low-density amorphous InGaZnO4 (5.53 g/cm³), In atom (neighbours O at 2.07, 2.13, 2.14, 2.24 and 2.27 Å; nearest metal Ga at 3.02 Å; 7.21 Å from the defect) at an O vacancy holding one H (charge 0; as H on metal; the missing O was bonded to 1 In and 2 Ga; nearest metals Ga at 1.7 Å, In at 2.3 Å, Ga at 2.5 Å, Ga at 3.5 Å and Zn at 3.6 Å); HSE06 on r2SCAN geometries (remark: a learned potential made the glass; it may ionize in a larger cell; this form is never the stable one in HSE06); site-projected s spin magnetisation (PAW sphere) 0.004 electrons; p-orbital spin population in the atom's PAW sphere 0.001 electrons; spin-up minus spin-down d occupation in the atom's PAW sphere 0.000 electrons
Ga-Zn-O in the amorphous phase (Ga:Zn at. ratio 5:1), Ga atom (neighbours O at 1.85, 1.88 and 1.89 Å; nearest metal Zn at 2.91 Å; 1.8 Å from the defect) with the most spin in its sphere at an O vacancy (charge +1; the missing O was bonded to 2 Ga and 2 Zn; nearest metals Ga at 1.8 Å, Zn at 2.0 Å, Zn at 2.2 Å, Ga at 2.3 Å and Ga at 3.2 Å); DFT (r2SCAN) (remark: a learned potential made the glass; this form is never the stable one in HSE06); site-projected s spin magnetisation (PAW sphere) 0.130 electrons; p-orbital spin population in the atom's PAW sphere 0.100 electrons; spin-up minus spin-down d occupation in the atom's PAW sphere 0.005 electrons
amorphous Ga-Zn oxide (Ga:Zn = 1:2), O atom (neighbours Ga at 1.95 Å (which has 4 O), Ga at 1.96 Å (3 O), Zn at 1.97 Å (4 O), Zn at 2.15 Å (4 O); 1.69 Å from the defect) at an O vacancy holding one H (charge 0; as H on metal; the missing O was bonded to 3 Ga; nearest metals Ga at 1.7 Å, Ga at 1.9 Å, Ga at 2.1 Å, Zn at 2.6 Å and Zn at 3.4 Å); DFT (r2SCAN) (remark: a learned potential made the glass; it may ionize in a larger cell; this form is never the stable one in HSE06); site-projected s spin magnetisation (PAW sphere) 0.008 electrons; p-orbital spin population in the atom's PAW sphere 0.049 electrons